Calculated properties

[r2SCAN+rVV10 with HSE06 band edges] C₁₀H₈Dy₂N₄O₁₄S (C2/c, #15), missing oxygen atom, at (0.24, 0.4, 0.68), Wyckoff 8f, μi from equilibrium with the crystal's decomposition phases (remark: further charges may be stable): formation energy with Fermi level at valence band top (charge +2) = -1.87 eV, formation energy with Fermi level at valence band top (charge 0) = 1.62 eV
[r2SCAN+rVV10 with HSE06 band edges] GaSe2 (P1), Sb on Se's site, site 1a at 0.4 0.49 0.43, in the growth that favours it most: formation energy with Fermi level at valence band top (charge +1) = 0.40 eV, formation energy with Fermi level at valence band top (charge 0) = 1.16 eV, formation energy with Fermi level at valence band top (charge -1) = 2.16 eV
[r2SCAN with HSE06 band edges] Bi3InMo2O12 (C2/c), V on In's site, in the growth that favours it most: formation energy with Fermi level at valence band top (charge +2) = -3.91 eV, formation energy with Fermi level at valence band top (charge +1) = -1.83 eV, formation energy with Fermi level at valence band top (charge 0) = 0.51 eV
[r2SCAN with HSE06 band edges] Bi2WO6 (Pca21), F on O's site, site 4a at 0.07 0.14 0.61, in the growth that favours it most: formation energy with Fermi level at valence band top (charge +1) = -2.53 eV